Calculated properties

scalar-relativistic r2SCAN gives a pair of neutral Lu and Pb atoms in vacuum (lowest electronic state found, relative to the separate atoms) (remark: not checked against measurements; lacks spin-orbit coupling, which matters here) a potential energy of interaction with the atoms 1.2 Å apart of 138.8 eV, a potential energy of interaction with the atoms 1.3 Å apart of 92.47 eV, a potential energy of interaction with the atoms 1.4 Å apart of 61.84 eV, a potential energy of interaction with the atoms 1.5 Å apart of 41.40 eV, a potential energy of interaction with the atoms 1.6 Å apart of 27.64 eV and a potential energy of interaction with the atoms 1.8 Å apart of 11.95 eV.